Computed values

| crystal | case | functional | remark | d_W-H [Å] | lower end of the W–W bond-length range [Å] | d_max(W–W) [Å] |
|---|---|---|---|---|---|---|
| clean (110) surface of tungsten | surface W atom (bonded to H and 10 W; level with the adsorbate-free surface's top heavy atom; one of 2 alike) beside reacted MeSH (split into CH3S (on W) and H (on W)), coverage = 0.88/nm2 | r2SCAN+rVV10 | other products may be lower | 1.90 | 2.69 | 3.16 |